* clean Co(0001) surface, Cl atom (bonded to 3 Co of the surface; one of 4 alike) of reacted GeCl4 (split into Ge (on Co) and 4 × Cl (on Co)), adsorption density 1.19 nm⁻²: r²SCAN+rVV10 (remark: other products may be lower) length of the shortest bond from chlorine to surface cobalt 2.31 angstrom, longest Cl–Co(surf) bond length 2.37 angstrom, height relative to the topmost heavy atom of the surface before adsorption 1.9 angstrom